First-principles data

- TiCoRhSn (F-43m): DFT (r2SCAN) atomic volume 15 Å³ per atom
- Mg2TiFeRh4 (P4/mmm): DFT (r2SCAN) atomic volume 14 Å³ per atom
- BaAg2GeTe4 (I222): r2SCAN+rVV10 atomic volume 32 Å³ per atom
- La2ScP3 (P-3m1): DFT (r2SCAN) atomic volume 25 Å³ per atom
- Ba3Sr2Al5Sn (P-6m2): DFT (r2SCAN) atomic volume 31 Å³ per atom
- V5Rh6Ga (Immm): DFT (r2SCAN) atomic volume 14 Å³ per atom
- CaMgAuIn (Amm2): DFT (r2SCAN) atomic volume 24 Å³ per atom
- TlRhF5 (C2/c): DFT (r2SCAN) atomic volume 17 Å³ per atom
- Mg2AgSn (P4/mmm): DFT (r2SCAN) atomic volume 21 Å³ per atom
- CsKUCl6 (P-31c): r2SCAN+U atomic volume 40 Å³ per atom
- La5ZnGa4 (P4/mmm): DFT (r2SCAN) atomic volume 27 Å³ per atom
- VMn2Rh3 (Pmmm): DFT (r2SCAN) atomic volume 14 Å³ per atom
- RbK2CdF5 (Immm): DFT (r2SCAN) atomic volume 19 Å³ per atom
- Ga3AsSe3 (Cm): r2SCAN+rVV10 atomic volume 24 Å³ per atom
- Ba3CaZn8 (P3m1): DFT (r2SCAN) atomic volume 24 Å³ per atom
- Sr2AcPaSb4 (P2/m): r2SCAN+rVV10 atomic volume 36 Å³ per atom
- Rb3Ce2ScTe6 (C2/m): r2SCAN+rVV10 atomic volume 38 Å³ per atom
- Ta3Ru3Pt2 (Pmmm): DFT (r2SCAN) atomic volume 15 Å³ per atom
- Tl8S3I2 (C2/m): r2SCAN+rVV10 atomic volume 35 Å³ per atom
- Na2BaNpCl8 (P2/m): r2SCAN+U atomic volume 31 Å³ per atom
- YIn2AlSe6 (C2/c): r2SCAN+rVV10 atomic volume 28 Å³ per atom
- Tl3HgSe2 (C2/m): r2SCAN+rVV10 atomic volume 29 Å³ per atom
- MnFeIrGa (F-43m): DFT (r2SCAN) atomic volume 14 Å³ per atom
- RbK2(CO3)2 (R-3m): DFT (r2SCAN) atomic volume 17 Å³ per atom